- SiH3Cl* → SiH2Cl* + H* on Ru/Si-terminated CsCl-type RuSi(110) with 14.4 Si/nm² preadsorbed, cell cross-section 0.97 nm^2: rev-vdW-DF2 Si-H bond length in the transition state (breaking bond) 1.63 Å, TS imaginary mode frequency with a frozen slab (absolute value) 268 cm-1, q_ads(TS), net Bader charge -0.30 e, ΔZPE‡ (forward) -0.06 eV
- SiH4* → SiH3* + H* step on Si-terminated t-MoSi2(112) at a (CH3)3CN precoverage of 2.4 nm⁻², cell cross-section 1.65 nm^2: rev-vdW-DF2 Si-H bond length in the transition state (breaking bond) 1.68 Å, TS imaginary mode frequency with a frozen slab (absolute value) 517 cm-1, q_ads(TS), net Bader charge -0.28 e, ΔZPE‡ (forward) -0.07 eV